DFT results

r²SCAN+DMFT at 600 K with a fixed double counting, paramagnetic gives orthorhombic Mn₂Co₅Sn (space group Amm2) (double counting: fixed, kelvin: 600) a paramagnet's gap by DMFT of 0.0 eV, a paramagnet's largest lasting local moment along one axis by DMFT of 3.40 μB and a largest instantaneous local moment along one axis by DMFT of 3.61 μB.
r²SCAN gives tetragonal Mn₄OsIr₂Ga(213) surface (space group I4/mmm) a surface energy of 2.26 J/m².